Computed values

Al7Ga2P3As6 [#8], -4.5% uniaxial strain along [100]
functional: GLLB-SC
theoretical direct gap Eg,dir: 2.380 eV

AuAg2Sn [#225]
functional: PET-MAD-S 1.6 (machine-learned potential)
atomic volume: 19.2 Å³/atom